DFT results

[r2SCAN+rVV10//rev-vdW-DF2] the reaction Rh(Me-amd)(CO)2* + O* → Rh(CH3NC(CH3)NCH2)(CO)2* + OH* on Rh(111) precovered with 10.2 O per nm², 1.57 nm² cell, Me-amd: N,N'-dimethylacetamidinate (remark: the same calculation in rev-vdW-DF2 missed its lab check on clean surfaces' barriers; the barrier may be too high, as the path starts above the reactants' lowest state; the slab's lower magnetic state isn't used; the clean surface's cell may differ in width; it binds differently on the clean surface): energy of the transition state less that on the clean surface, both relative to the gas = 2.96 eV
[RPBE//rev-vdW-DF2] CH3OH(ads) → CH3O(ads) + H(ads) on Ru(10-15) with 2.2 nm⁻² of preadsorbed trimethylenemethane, 1.35 nm² cell, tmm: trimethylenemethane (remark: the layer has a lower arrangement that the search missed; counts from the reactant's rearranged layer; the top may be too high, as its layer is in a higher form than the reactant's; the search may have missed a lower arrangement of the layer): energy of the transition state less that on the clean surface, both relative to the gas = 0.06 eV